DFT results

compound	system	theory	remark	isotropic O-17 hyperfine coupling constant of the atom with the largest spin density, charge state -1 [MHz]
near-interface Zn_Si in an a-SiO2/a-InGaZnO4 stack	a-SiO2 side, 1.0 Å from interface 1, site with 4 O nearest neighbors	HSE	one site in one model; this method missed its lab check	-49.2
interstitial O near the a-Al2O3/a-In3GaZn2O8 interface	d = 2.3 Å from interface 1 into the a-Al2O3, bonded to 2 O (charge +2), bonded to 1 Al, 1 In and 1 Zn (charge -2)	HSE	one site in one model; its depth differs with its charge; this method missed its lab check	-43.5